Calculated properties

V4Rh4Zn3In (I4mm, tetragonal) / PET-MAD-S 1.6 (machine-learned potential) / ΔHf -0.4 eV atom⁻¹